DFT results

HSE06 hybrid DFT gives a (11-1)-oriented surface of VBiPbO₅ in C2/m (Pb termination above O, from the bulk band edges) an ionization potential (IP) of 5.6 eV.
r²SCAN+U gives a (101)-oriented surface of VGaMgO₄ in Imma (half a plane of O termination above Ga, from the bulk band edges) an ionization potential (IP) of 6.0 eV.